Simulation summary

We ran MACE-MPA-0 (machine-learned potential) on CsMgAuSeS (C2/m) and found that its transverse speed of sound in a polycrystal is 1.154 km/s and its elastic Debye temperature is 122.7 K. When Ti6Nb2MoNi3 (Cmmm) is calculated with PET-OMat-S (machine-learned potential), the transverse speed of sound in a polycrystal is 1.855 km/s and the elastic Debye temperature is 252.7 K. When Bi<sub>2</sub>S<sub>2</sub>Se (Immm) is calculated with GGA-PBEsol, the transverse speed of sound in a polycrystal is 1.434 km/s and the elastic Debye temperature is 155.5 K. When the V-Pd-Zn-Cd compound V<sub>3</sub>Pd<sub>6</sub>Zn<sub>2</sub>Cd (Cmmm) is calculated with SevenNet-0 (machine-learned potential), the transverse speed of sound in a polycrystal is 2.044 km/s and the elastic Debye temperature is 277.9 K. When Cs2Ag2TiS4 (C222) is calculated with HSE12s+SOC, the transverse speed of sound in a polycrystal is 1.541 km/s and the elastic Debye temperature is 167.0 K. When the potassium lithium tin telluride K<sub>2</sub>Li<sub>2</sub>SnTe<sub>4</sub> (Fmm2) is calculated with GGA-PBEsol, the transverse speed of sound in a polycrystal is 1.577 km/s and the elastic Debye temperature is 166.6 K. We ran GGA-PBEsol on the scandium cobalt iridium boride ScCoIr<sub>2</sub>B<sub>2</sub> (Cccm) and found that its transverse speed of sound in a polycrystal is 3.271 km/s and its elastic Debye temperature is 476.2 K. We ran GGA-PBEsol on SnHfSi<sub>2</sub>O<sub>8</sub> (P2/m) and found that its transverse speed of sound in a polycrystal is 4.465 km/s and its elastic Debye temperature is 686.0 K. We ran GGA-PBEsol on LuAlTa2O8 (Imm2) and found that its transverse speed of sound in a polycrystal is 3.384 km/s and its elastic Debye temperature is 498.2 K. When the titanium zirconium vanadium germanide Ti<sub>4</sub>ZrV<sub>3</sub>Ge<sub>4</sub> (I-42m) is calculated with r²SCAN, the transverse speed of sound in a polycrystal is 2.864 km/s and the elastic Debye temperature is 381.3 K. When K<sub>4</sub>InI<sub>3</sub>Br<sub>2</sub> (C2/m) is calculated with GGA-PBEsol, the transverse speed of sound in a polycrystal is 1.391 km/s and the elastic Debye temperature is 135.9 K. When Al<sub>4</sub>TeS<sub>5</sub> (P1) is calculated with GGA-PBEsol, the transverse speed of sound in a polycrystal is 2.789 km/s and the elastic Debye temperature is 325.4 K. When the cesium potassium rubidium fluoride CsK<sub>2</sub>Rb<sub>2</sub>F<sub>5</sub> (C2/m) is calculated with PET-MAD-S 1.6+D3(BJ) (machine-learned potential), the transverse speed of sound in a polycrystal is 1.971 km/s and the elastic Debye temperature is 236.4 K. We ran GGA-PBEsol on the Mg-Y-Co compound Mg<sub>2</sub>YCo<sub>2</sub> (I4/mmm) and found that its transverse speed of sound in a polycrystal is 2.426 km/s and its elastic Debye temperature is 311.6 K. When the strontium calcium aluminum oxide SrCaAl<sub>4</sub>O<sub>8</sub> (Pm) is calculated with rigid-ion Morse (force field), the transverse speed of sound in a polycrystal is 4.168 km/s and the elastic Debye temperature is 630.3 K. We ran MACE-MPA-0 (machine-learned potential) on the zirconium titanium lead oxide ZrTiPbO<sub>2</sub> (Cmcm) and found that its transverse speed of sound in a polycrystal is 1.345 km/s and its elastic Debye temperature is 182.6 K. We ran HSE06 on Ga<sub>4</sub>Al<sub>2</sub>P<sub>5</sub>Sb (P3m1) and found that its transverse speed of sound in a polycrystal is 3.550 km/s and its elastic Debye temperature is 420.0 K. We ran PET-MAD-S 1.6 (machine-learned potential) on NaLi<sub>5</sub>TePo<sub>2</sub> (Imm2) and found that its transverse speed of sound in a polycrystal is 1.825 km/s and its elastic Debye temperature is 203.8 K. When the barium strontium zinc oxide Ba<sub>3</sub>SrZn<sub>4</sub>O<sub>8</sub> (Pm) is calculated with GGA-PBEsol, the transverse speed of sound in a polycrystal is 2.755 km/s and the elastic Debye temperature is 373.4 K. When ZnCdHg<sub>2</sub>SeTe<sub>3</sub> (Pmm2) is calculated with GGA-PBEsol, the transverse speed of sound in a polycrystal is 1.507 km/s and the elastic Debye temperature is 160.3 K. When HgIn2PbBr4 (C2/m) is calculated with GGA-PBEsol, the transverse speed of sound in a polycrystal is 1.128 km/s and the elastic Debye temperature is 119.5 K. We ran PET-OMat-S (machine-learned potential) on La3Fe6Si2Ge (C2/m) and found that its transverse speed of sound in a polycrystal is 2.410 km/s and its elastic Debye temperature is 302.6 K. We ran PET-OMat-S (machine-learned potential) on Al<sub>3</sub>GaN<sub>2</sub>P<sub>2</sub> (Cmm2) and found that its transverse speed of sound in a polycrystal is 4.488 km/s and its elastic Debye temperature is 598.2 K. When the calcium zinc oxide Ca<sub>3</sub>ZnO<sub>4</sub> (Cmmm) is calculated with optB88-vdW, the transverse speed of sound in a polycrystal is 3.829 km/s and the elastic Debye temperature is 542.6 K.